MgZn₅S₃Se₃ (No. 156), Al_Zn (site 1 of 5), 1 in 15 / MACE-MPA-0 (machine-learned potential) / energy of substitution -0.08 eV
HfZrSe₂Te₂ (No. 164), Nb_Hf, 1 in 4 / rev-vdW-DF2 / energy of substitution 1.22 eV
Ge₂SiN₄ (No. 6), Al_Ge (site 3 of 4), 1 in 12 / r²SCAN (remark: doubtful: it includes the strain energy of another functional's geometry) / energy of substitution -1.30 eV
InGaAl2O6 (R3), Mg substituting for Al (site 2 of 2), 1 in 8 / MACE-MPA-0+D3(BJ) (machine-learned potential) / energy of substitution 2.01 eV
ordered GaSe₀.₅S₀.₅ (No. 160), Cl_S (site 1 of 2), 1 in 8 / PBEsol+D3 (remark: doubtful: it includes the strain energy of another functional's geometry) / energy of substitution 0.87 eV
delafossite PdCoO2 (R-3m), Cu substituting for Co, 1 in 7 / r²SCAN+rVV10 / energy of substitution 2.03 eV
Co4GeSi3 (R3), Sn substituting for Ge, 1 in 4 / PBE / energy of substitution 1.32 eV
ordered AlP₀.₅Sb₀.₅ (No. 115), Ge_Sb, 1 in 8 / r²SCAN+SOC (remark: doubtful: it includes the strain energy of another functional's geometry) / energy of substitution 1.00 eV